Simulation summary

| Formula | Space group | Functional | Shear modulus [GPa] | Young's modulus [GPa] |
|---|---|---|---|---|
| triclinic ScVCl2F4 | P1, #1 | r2SCAN+U | 25 | 59 |
| orthorhombic RbK2AuSi4 | Pmmn, #59 | r2SCAN+rVV10 | 14 | 35 |